Computed values

Q: What does GW (G0W0 from r2SCAN) give for Cd5HgS3TeSe2 in Cm (-0.8% biaxial strain in the (001) plane)?
A: The computed min. direct gap is 1.095 eV.

Task: estimate the r2SCAN result for TaMnIr2 in P4/mmm (↑↑ spin arrangement) (remark: doubtful).
Answer: net spin moment 0.75 μB/atom

Q: What does rVV10 give for VHf2SeS5 in Cm (pressurized to 3 GPa)?
A: The lattice parameter a is 6.137 Å, the cell parameter along the b axis is 10.59 Å, the lattice parameter c is 5.626 Å, the volumetric mass density is 5.878 g/cc, the average nearest-neighbour interatomic distance is 2.456 Å and the shortest V–X distance (X in the first shell) is 2.413 Å.

Task: estimate the MGGAC result for ScInSe3 in P21/m.
Answer: orientationally averaged effective hole mass (harmonic average) 0.577 m₀